Computed values

r2SCAN predicts that Re₃MoC₂ (space group P6̄m2, hexagonal) has a density of 16.08 g cm⁻³, an energy relative to competing phases of 4 meV atom⁻¹, a cohesion energy of 7.34 eV/atom and an electronic DOS g(EF) of 0.28 per eV per atom.